Calculated properties

| Formula | Space group | Theory | Energy of the first plasmon for the polarisation of highest conductivity or averaged over polarisations [eV] |
|---|---|---|---|
| hexagonal LuCd2 | P6/mmm | r²SCAN+rVV10, for the best-conducting or the mean polarisation | 5.30 |